Simulation summary

When H_O (site 2 of 3) in Ba2WO3F4 (Cc, #9) (1 of 12 replaced) is calculated with r2SCAN+D3(BJ)-ATM, the ΔE_sub is 4.26 eV.
When the (100) surface of GaSb (I-4m2) (5.5 Å film) is calculated with r2SCAN, the workfunction is 4.54 eV. In experiments on GaSb (F-43m), the work function is 4 eV (single crystal, (100) face, p-type).
We ran AM05 on a neutral Cu vacancy (site 2 of 4) in Au3Cu4InSn8 (P3m1) (48-atom cell, from the pure elements) (remark: doubtful: it includes the strain energy of another functional's geometry) and found that its energy of formation is 0.24 eV.
When Er_Ca in cotunnite-type calcium difluoride (1 of 8 replaced) is calculated with HSE06, the computed gap between the highest occupied and lowest unoccupied levels is 1.796 eV, the net magnetic moment of the simulation cell (spin only) is 2 Bohr magnetons and the highest spin magnetic moment among all atomic sites is 2.002 Bohr magnetons.